First-principles data

Sn2Ge5Si (P3m1), +1.2% shear strain between [0001] and [11-20]
functional: GGA-PBEsol
N(E) within ~0.2 eV of EF: 0.120 states/eV per atom
energy relative to the unstrained structure: 0.338 meV/atom
stress in shear: 0.364 GPa

Bi₂SeTe₂, two-dimensional (2D) nanosheet
functional: DFT-LDA
remark: doubtful
ionization potential: 6.00 eV

tantalum molybdenum selenide (TaMoSe₄) (P2/m)
functional: rSCAN
N(E) within ~0.2 eV of EF: 0.515 states/eV per atom

Al3P2As (P3m1)
functional: PBEsol+D3(BJ)
E_f: -0.46 eV atom⁻¹

HfTiGe2Si2 (F222), +1.6% biaxial strain in the (010) plane
functional: SCAN
N(E) within ~0.2 eV of EF: 0.348 states/eV per atom

cobalt platinum palladium silicide (CoPtPd₂Si₄) (Pm), under uniaxial strain of -2% in the [010] direction
functional: GGA-PBEsol
N(E) within ~0.2 eV of EF: 0.277 states/eV per atom
energy relative to the unstrained structure: 1.511 meV/atom
longitudinal stress in uniaxial tension (+) or compression (−): -1.628 GPa

Zn₄GeSiO₈ (I4̄), under uniaxial strain of -1% in the [110] direction
functional: rigid-ion Morse (force field)
energy relative to the unstrained structure: 0.334 meV/atom
longitudinal stress in uniaxial tension (+) or compression (−): -0.898 GPa

sodium lanthanum tin oxide (NaLaSn₂O₆) (Imm2)
functional: HSE06@PBE
theoretical bandgap: 3.73 eV

GeSi₂O₆ (C2), +1% equibiaxial strain in (001), other strain components zero
functional: HSE
theoretical Eg^dir: 6.945 eV

Ge₂SiC (Cm)
functional: WC
N(E) within ~0.2 eV of EF: 0.166 states/eV per atom

scandium gallium aluminum nitride (ScGaAl₂N₄) (Pm), +1.6% equibiaxial strain in (001), other strain components zero
functional: GGA-PBE
remark: without LO-TO splitting
highest optical phonon frequency at Γ: 671 cm⁻¹

InGaO3 (R-3)
functional: GGA-PBEsol
CBM effective mass: 0.18 m_0